With RPBE ΔSCF on r²SCAN+rVV10 geometries, we obtain for an Al atom (in C2H6Al; bonded to 2 C, and to 2 O of the surface) of the adsorbed product of the step AlMe3 → AlMe2* + Me* on (110) surface of tungsten with a 2×1 superstructure of oxygen in threefold hollows at half-monolayer coverage (at a coverage of 0.88/nm²) (remark: not checked against measurements; the product may have lower forms) a core-level Al 2p3/2 binding-energy shift (relative to Al bonded to 3 C in gaseous AlMe3, after adding the adsorbate-free surface's work function) of -1.01 eV.
With r²SCAN, we obtain for a pair made of a substitutional indium dopant and the iron interstitial in silicon (μ_tot(q = +1) = 4 μB, μ_tot(q = 0) = 3 μB) (remark: one charge would lose its carrier to a band; from an extrapolated curve; such barriers missed their lab check, and real ones can be far lower) a ΔE_b for electron capture, q = +1 (classical, from potential energy curves along the configuration coordinate) of 1.75 eV and a non-radiative hole-capture barrier by Marcus theory, starting from charge state 0 of 0.07 eV.
With r²SCAN, we obtain for Ge hopping along the Rh/TiN coincidence interface (Rh(111) ∥ TiN(111), Ti-terminated) (16:13 coincidence cell, rotation angle 13.9°, TiN strained by -0.4% and -0.4%) (remark: this method missed its lab check; an idealized interface; metastable, as the host can rebuild around the defect) an E_m of the substitutional Ge–Rh vacancy pair along [-101] of 1.53 eV and an E_m of the substitutional Ge–Rh vacancy pair along [1-21] of 1.53 eV.
With r²SCAN+rVV10, we obtain for a shorted capacitor of polar (Pca21) Hf0.5Zr0.5O2 (111) between Ir(111) electrodes (10 cation planes thick, ordered alloy, fcc Ir strained to fit the film, abrupt single-domain model, polarization counted from cubic fluorite, planes counted from the interface that the polarization points away from) (remark: not checked against measurements) a local cation–anion polar displacement normal to the interface at cation plane 7 of 0.17 Å, a local cation–anion polar displacement normal to the interface at cation plane 8 of 0.17 Å, a local cation–anion polar displacement normal to the interface at cation plane 9 of 0.17 Å and a local cation–anion polar displacement normal to the interface at cation plane 10 of 0.23 Å.
With RPBE//rev-vdW-DF2, we obtain for CH3NC(CH3)NCH(ads) → CH2NC(CH3)NCH(ads) + H(ads) on RuAl(110) with mixed Al/Ru termination a transition-state energy relative to the adsorbed reactant of 0.95 eV.
Calculations on interstitial Cl in amorphous Ga-Zn oxide (Ga:Zn = 1:2) with HSE06 (relaxed in HSE06) (remark: a learned potential made the glass; not checked against measurements; a lower hop is often missed; one hop doesn't show how mobile it is) yield a σ_site of the lowest single-jump barrier for Cl migration, charge -1 of 0.38 eV.
With LAK on r²SCAN geometries, we obtain for cubic BN (F-43m) with Sn on 1.56% of the B sites (1.3×10²¹ cm⁻³) (periodic array of neutral dopants, at the undoped r2SCAN lattice, no spin-orbit coupling) (remark: not checked against measurements) a Fermi level referenced to the CBM in the charged, jellium-compensated undoped cell with as many conduction electrons of 0.468 eV.
With r²SCAN on HSE06 geometries, we obtain for a pair made of hafnium-site gallium and hafnium-site titanium in ordered Hf0.5Zr0.5O2 (Pc) (polar orthorhombic phase, Hf and Zr in alternate (001) planes, charge 0, spin 1/2, about C1 symmetry, nucleus: Ti with 7 O at 1.85 to 2.38 Å, part of the defect, 1.85 Å from the atom with the most spin) (remark: not checked against measurements; a lower, rearranged state exists; the sign means little, as η is near 1) a nuclear quadrupole coupling constant C_Q of ⁴⁷Ti of -41.7 MHz.
Calculations on the gas-phase addition Mo((CH3)3CN)2Cl2 + CH3OH → Mo((CH3)3CNH)((CH3)3CN)(CH3O)Cl2 with transition-state theory with Eckart tunneling on ωB97M-V//ωB97X-D3(BJ) (remark: not checked against measurements; may be far slower at low pressure) yield a log10 of the reaction efficiency k/k_coll at 100 °C in the high-pressure limit of -11.1, a log10 of the reaction efficiency k/k_coll at 200 °C in the high-pressure limit of -10.2, a log10 of the reaction efficiency k/k_coll at 300 °C in the high-pressure limit of -9.4 and a log10 of the reaction efficiency k/k_coll at 400 °C in the high-pressure limit of -8.9.
With ωB97X-D3(BJ), we obtain for the gas-phase protolysis SiF3NH2 + NH3 → SiF2(NH2)2 + HF a length of the newly formed Si–N bond in the first product of 1.69 Å, a Mayer bond order between the newly bonded Si and N atoms in the first product of 1.26, a q_Hirshfeld(Si) in product 1 of 0.55 e, a length of the newly formed H–F bond in the second product of 0.93 Å and a second-product Mayer bond order for the newly created H–F bond of 0.97.
With HSE06 ΔSCF on r²SCAN geometries, we obtain for a pair made of gallium-site beryllium and gallium-site germanium in gallium nitride (charge 0, atom: Ge with 4 N at 1.86 to 1.91 Å, part of the defect) (remark: such values missed their lab check) a ΔE_B(Ge 2p) relative to Ge_Ga (q = +1) of -0.51 eV.
Calculations on the aqueous equilibrium [B(C6H5O2)(OH)2] ⇌ [B(C6H4O2)(OH)2]⁻ + H⁺ (ligand, in any protonation state: catecholate) with r²SCAN-D4/SMD//B3LYP-D4 with no outer waters and a literature proton hydration energy (remark: the same calculation in ωB97M-V/SMD missed its lab check; the method's mean absolute error on like measurements is 4.0 log units) yield a −log₁₀ K_a (T = 25 °C) of 2.4.
Calculations on an O atom (bonded to 2 In and 2 Zn; 2.99 Å from the defect) at an O vacancy holding one H (charge +1; as H on metal; the missing O was bonded to 2 In and 2 Zn; nearest metals Zn at 1.9 Å, In at 2.1 Å, Zn at 2.6 Å, In at 3.0 Å and In at 3.6 Å) in amorphous In-Zn oxide (In:Zn = 1:1) with HSE06 on r²SCAN geometries (remark: such values missed their lab check; a learned potential made the glass) yield a nuclear quadrupole coupling constant C_Q of ¹⁷O of 1.97 MHz.
With RPBE//rev-vdW-DF2, we obtain for the reaction Ti(N(CH3)2)3(Cp)* → Ti(N(CH3)2)3* + (Cp)* on Si-terminated C54-TiSi2(111) precovered with 8.8 Si per nm² (surface cell area 1.82 nm²) (remark: the search may have missed a lower arrangement of the layer) an apparent activation barrier, referenced to the gas-phase reactant of 1.46 eV and a difference in gas-referenced transition-state energy between the covered and clean surfaces (covered − clean) of -0.34 eV.
Calculations on SnS2 (P-3m1) (1T polytype, in shear on (0001) along [1-100], other stresses relaxed) with rev-vdW-DF2 (remark: the indices depend on the axes' setting, which may be turned 180° about c from the usual one) yield a true (Cauchy) shear stress when sheared by 1.4% of 0.13 GPa, a true (Cauchy) shear stress when sheared by 3.5% of 0.28 GPa, a true (Cauchy) shear stress when sheared by 7% of 0.42 GPa, a true (Cauchy) shear stress when sheared by 8.8% of 0.43 GPa, a true (Cauchy) shear stress when sheared by 10.5% of 0.43 GPa and a true (Cauchy) shear stress when sheared by 14% of 0.31 GPa.
Calculations on titanium-site hafnium in titanium monosilicide (Pnma) (chemical-potential range limited by precipitation of the pure elements or by vacancies forming spontaneously, without other compounds as competing phases) with r²SCAN (remark: not checked against measurements) yield a Hf impurity formation energy in the Ti-rich limit, referenced to bulk Hf of 0.07 eV and a Hf impurity formation energy in the Si-rich limit, referenced to bulk Hf of -1.54 eV.
Calculations on a Cl atom (bonded to Si) of intact adsorbed SiH2Cl2 on hydroxylated monoclinic ZrO2(-111), with 4.5 bridging OH per nm² (coverage 0.75 per nm²) with r²SCAN+rVV10 (remark: at best metastable, as a reacted form is lower; a bond of the surface opens) yield a Cl–Si bond length of 2.14 Å and a height above the topmost non-hydrogen atom of the adsorbate-free surface of 2.8 Å.
With rev-vdW-DF2, we obtain for solid C8H18Br4Si2 (SMILES CC(C)(C)[Si](Br)(Br)[Si](Br)(Br)C(C)(C)C) (molecular crystal, space group P-1, 1 formula unit per primitive cell) (remark: this method missed its lab check on differences between like compounds) a Δ_subE_ZPE of -0.8 kJ mol⁻¹.
Calculations on interstitial oxygen in amorphous indium gallium zinc oxide (In:Ga:Zn = 2:1:1) (where, in charge state 0, a peroxide bond joins an O with 2.25 and 2.34 Å bonds to In and an O with 2.23, 2.29 and 2.30 Å bonds to In) with r²SCAN (remark: a learned potential made the glass; not checked against measurements, and a related check on crystals missed; a single hole may be bound too weakly; one site in one model; includes a lasting rearrangement of the glass) yield an acceptor level (−/0) below E_c of 0.34 eV, a double acceptor level (2−/−) below E_c of 0.96 eV, an acceptor level (−/0) above E_v of 0.70 eV and a double acceptor level (2−/−) above E_v of 0.09 eV.
Calculations on the reaction Si-CH3 + HBr → Si-Br + CH4 of one molecule with one Si-CH3 bond in Si22C22O33H66 model of organosilicate glass (SiCOH) with a methyl-to-silicon ratio of 1 (attack at the Si of one SiO2C2 unit, 1.85 Å bond picked for low saddle-point energy, leaving C attached to 3 H and 1 Si at 111°, 111° and 113° to this bond) with PBE0-D3(BJ) on r²SCAN+rVV10 geometries (remark: the glass is a bond-switching model) yield a calculated electronic gap of the cell at k = 0 before the gas molecule enters of 7.66 eV, a calculated Γ-point band gap of the supercell in the pre-reaction complex of 7.67 eV, a calculated E_g (Γ point, TS) of 5.74 eV and a calculated cell bandgap at the Γ point after the reaction of 7.71 eV.
Calculations on the band of the scissor of NH2 bonded to Hf and Si (one mode per cell) at the reacting site before the step N-Hf(NH2)(NMe2)2* + NH3 → N-Hf(NH2)2(NMe2)* + HNMe2 (earlier: Hf(NMe2)4 binds at N-H and loses NMe2 as HNMe2, then NH3 replaces the grafted group's NMe2 with NH2, releasing HNMe2) on (0001) face of beta-Si3N4 carrying 6.0 NH2 sites and 6.0 NH sites per nm² (cell area 1.5 nm²) with r²SCAN+rVV10 (remark: not checked against measurements) yield an out-of-plane IR intensity per cell of 4.3 km/mol.
With HSE06 on r²SCAN geometries, we obtain for a Zn atom (bonded to 5 O; 2.90 Å from the defect) at an O vacancy (charge +2; the missing O was bonded to 4 Zn; nearest metals Zn at 1.9 Å, Zn at 2.1 Å, Zn at 2.4 Å, Zn at 2.9 Å and Zn at 2.9 Å) in a-In-Zn-O (cation ratio In:Zn = 1:3) (remark: such values missed their lab check; a learned potential made the glass) a nuclear quadrupole coupling constant C_Q of ⁶⁷Zn of 12.6 MHz.
With RPBE, we obtain for a single Nb adatom at a B step (with a triangular microfacet) of Ru(0001) (remark: the same calculation in r2SCAN+rVV10 missed its lab check on barriers) an upper-terrace surface diffusion activation energy, hop mechanism of 0.466 eV, an activation energy for adatom hopping along the foot of the step of 0.502 eV, a hopping barrier for interlayer transport down the step, measured from the upper-edge site of 0.885 eV, an Ehrlich–Schwöbel barrier via hopping (saddle-point energy at the step minus that on the terrace) of 0.624 eV, a downhill exchange barrier at the step, from the upper edge of 0.482 eV and a Schwoebel barrier for exchange at the step edge (descent saddle less terrace saddle) of 0.222 eV.
Calculations on titanium-site cobalt in anatase (titanium dioxide) (μ_tot(q = +1) = 2 μB, μ_tot(q = 0) = 1 μB) with HSE06 (remark: the same atoms are lower as another defect; the host also self-traps holes; such energies were too low in their lab check) yield a vertical optical ionization energy, hole to the valence band, initial charge state +1 of 1.99 eV.